Computed values

a single Zr adatom on the Si-terminated (021) surface of C49-ZrSi2 (ideal truncation of the bulk crystal) was studied in r2SCAN meta-GGA (remark: not checked against measurements; a lower form of the defect may exist; uses lower magnetic states in which it wasn't relaxed; another, rearranged cut of this plane is lower; this ideal face wouldn't be stable in equilibrium), where its effective formation energy (against the bulk, stoichiometric crystal at 300 °C) equals 1.99 eV. Within RPBE, the Si vacancy on the Si termination of I4/mmm-phase Pt2Si(001) (unreconstructed, termination with the lowest surface energy) (remark: not checked against measurements; this ideal face wouldn't be stable in equilibrium) is found to have an effective formation energy (against the bulk, stoichiometric crystal at 300 °C) of -0.33 eV. Within GGA-PBEsol, the Si vacancy on Si-terminated R-3m CaSi2(0001) (ideal cut, lowest-energy termination) (remark: not checked against measurements; this ideal face wouldn't be stable in equilibrium) is found to have an effective formation energy (against the bulk, stoichiometric crystal at 300 °C) of 1.14 eV. adsorbed atomic Cu on Al/Cu-terminated CuAl(20-1) (C2/m phase) (ideal cut, cell with β = 125°) was studied in GGA-PBEsol (remark: not checked against measurements; a lower form of the defect may exist; another, rearranged cut of this plane is lower; this ideal face wouldn't be stable in equilibrium), where its effective formation energy (against the bulk, stoichiometric crystal at 300 °C) equals 0.23 eV. the Al vacancy in the terminating Al layer of C15-structured Al2Sc(111) (unreconstructed, termination with the lowest surface energy) was studied in r2SCAN meta-GGA (remark: not checked against measurements), where its effective formation energy (against the bulk, stoichiometric crystal at 300 °C) equals 0.99 eV. the Si adatom on Si-terminated C49 HfSi2(021) (top atoms shifted to the lowest form found in the cut's own cell) was studied in GGA-PBEsol (remark: not checked against measurements; may include the magnetism of the slab's underside; uses lower magnetic states in which it wasn't relaxed), where its effective formation energy (against the bulk, stoichiometric crystal at 300 °C) equals 0.35 eV. Within GGA-PBEsol, Cu_Al-V_Al pair in copper dialuminide (CuAl2) (space group I4/mcm) (remark: the same calculation in r2SCAN missed its lab check on diffusion in compounds) is found to have an effective formation energy (stoichiometric crystal at 300 °C) of 2.00 eV. the Ru vacancy on Ru/Si-terminated Pnma Ru2Si(100) (ideal cut, lowest-energy termination) was studied in GGA-PBEsol (remark: not checked against measurements; a lower form of the defect may exist; may depend on the cell's size; this ideal face wouldn't be stable in equilibrium), where its effective formation energy (against the bulk, stoichiometric crystal at 300 °C) equals -0.51 eV. Molybdenum–silicon divacancy in pentamolybdenum trisilicide (Mo5Si3) (space group I4/mcm) was studied in RPBE (remark: the same calculation in r2SCAN missed its lab check on diffusion in compounds), where its effective formation energy (stoichiometric crystal at 300 °C) equals 2.32 eV. Within RPBE, Al_Ca-V_Ca pair in Al-Ca compound Al4Ca (space group I4/mmm) (remark: the same calculation in r2SCAN missed its lab check on diffusion in compounds) is found to have an effective formation energy (stoichiometric crystal at 300 °C) of 1.11 eV. Within r2SCAN meta-GGA, a molybdenum-site vacancy in Al-Mo compound Al5Mo (space group R-3c) (remark: this method missed its lab check on diffusion in compounds) is found to have an effective formation energy (stoichiometric crystal at 300 °C) of 1.24 eV. the Al adatom on Sc-terminated CsCl-type ScAl(111) (ideal cut, lowest-energy termination) was studied in GGA-PBEsol (remark: not checked against measurements; this ideal face wouldn't be stable in equilibrium), where its effective formation energy (against the bulk, stoichiometric crystal at 300 °C) equals -0.15 eV. Y_Al-V_Al pair in Al-Y compound Al2Y (space group Fd-3m) was studied in r2SCAN meta-GGA (remark: this method missed its lab check on diffusion in compounds), where its effective formation energy (stoichiometric crystal at 300 °C) equals 3.28 eV. Within GGA-PBEsol, a cobalt self-interstitial in cobalt monosilicide (CoSi) (space group P213) (remark: not checked against measurements) is found to have an effective formation energy (stoichiometric crystal at 300 °C) of 4.53 eV. Within GGA-PBEsol, Si_Ta-V_Ta pair in tantalum disilicide (TaSi2) (space group P6222) (remark: the same calculation in r2SCAN missed its lab check on diffusion in compounds) is found to have an effective formation energy (stoichiometric crystal at 300 °C) of 5.00 eV. Al on Os's site paired with one Os vacancy in Os2Al3 (space group I4/mmm) was studied in RPBE (remark: the same calculation in r2SCAN missed its lab check on diffusion in compounds; uses lower magnetic states in which it wasn't relaxed), where its effective formation energy (stoichiometric crystal at 300 °C) equals 2.61 eV.